Calculated properties

Compound  Symmetry  System  Theory  Result
wurtzite AsTl  -  (10-10) slab  r²SCAN  surface energy 0.30 J/m²
Ge3SiO8  P3221  -  r2SCANh  magnetic moment 0.00 μB per atom